crystal, case, method, remark, mean Bader partial charge of O in the interlayer [e], nearest-neighbor O-Mo distance (shortest) [Å], nearest-neighbor O-W distance (shortest) [Å]
bcc Mo(110) / 3.5 O atoms per nm² / bcc W(110) junction, "listed from the bottom up, strained by up to 0.3%, close-packed rows parallel", r2SCAN, an idealized interface, -1.20, 2.04, 2.16